When ZnGeAsP (#24) is calculated with r2SCAN, the lattice contribution to the thermal conductivity at 300 K, maximized over direction (Boltzmann equation, r2SCAN functional) is 23.24 W/m·K.

We ran r2SCAN on CaMg4Ag2 (#136) and found that its volume per atom is 22.6 Å³/atom.

We ran r2SCAN, for the best-conducting or the mean polarisation on CaNdB12 (#225) and found that its photon energy at which the imaginary part of the interband dielectric function reaches 1 (highest-conductivity polarization or polarization average) is 0.43 eV and its lowest plasmon energy (best-conducting or mean polarization) is 1.58 eV.

We ran Boltzmann equation in r2SCAN+rVV10 on NaMo3Se3 (#176) (remark: without scattering by electrons) and found that its max-to-min anisotropy ratio of the phonon thermal conductivity at 300 K from r²SCAN BTE calculations is 12.57, its lowest directional κ_L at 300 K (r2SCAN, phonon BTE) is 0.72 W/m·K and its r²SCAN+rVV10 κ_l,avg at T = 300 K is 3.48 W/m·K.

We ran r2SCAN on a (20-23)-oriented surface of CrAs (chromium arsenide) (#194) and found that its work function Φ is 4.74 eV.

When DyScS3 (#62) is calculated with r2SCAN, the B_0 is 82 GPa.

We ran r2SCAN+rVV10 on CuZn2AlS4 (#121) and found that its ρ_calc is 3.87 g/cm^3, its E_hull (compound itself excluded from the hull) is 1 meV atom⁻¹ and its cohesive energy of the solid is 3.91 eV/atom.

We ran r2SCAN on Y3MgN (Pm-3m) and found that its signed spin polarisation of the current (majority +, minority −) is 0.00 %, its minimum plasma frequency over all directions is 1.82 eV, its plasma frequency maximized over polarization directions is 1.82 eV, its ρ × λ is 34.8 10⁻¹⁶ Ω m², its best-axis ρλ product is 34.8 10⁻¹⁶ Ω m² and its product of bulk resistivity and mean free path along the least favourable axis is 34.8 10⁻¹⁶ Ω m².